RbCaBr3 (rubidium calcium bromide) [Pm-3m, #221] by MS-PBEl => volume 39.3 Å3/atom
Be4S3Se [Amm2, #38] by TM => energy of mixing ΔE_mix (reference states: BeS and BeSe, both in space group P42/mnm) 10.72 meV atom⁻¹